At the DFT-r2SCAN level, CaSn2Te3 (space group P-3m1) shows a calculated lowest direct band-gap energy E_dir of 0.812 eV.